First-principles data

LAK on r2SCAN geometries predicts that a Zn atom (neighbours O at 1.86, 1.87 and 1.89 Å; nearest metal Ga at 2.75 Å; 2.62 Å from the defect) at an O vacancy (charge +2; the missing O was bonded to 1 In and 2 Zn; nearest metals Zn at 2.6 Å, Zn at 2.7 Å, In at 3.1 Å, Zn at 3.5 Å and Ga at 3.6 Å) in InGaZnO$_{4}$ (amorphous, quench rate = 270 K/ps) (remark: such values missed their lab check; a learned potential made the glass; includes a lasting rearrangement of the glass) has a ⁶⁷Zn quadrupole coupling constant (C_Q) of 50.2 MHz and an asymmetry parameter of the nuclear quadrupole interaction of 0.35.